Calculated properties

| Compound | Symmetry | Method | Remark | V/N [Å3/atom] |
|---|---|---|---|---|
| Na2InAgH4O4 | I-42m | MACE-MPA-0 (machine-learned potential) | doubtful: it relaxed to a cell whose proportions differ from the given one's by over 8% | 13 |
| SmPtSi3 | I4mm | DFT-PBE | - | 18 |
| CuAu-ordered GaAlAs2 | - | DFT (LDA) | - | 23 |
| Na2CdCl4 | Pbam | PET-MAD-S 1.6 (machine-learned potential) | - | 24 |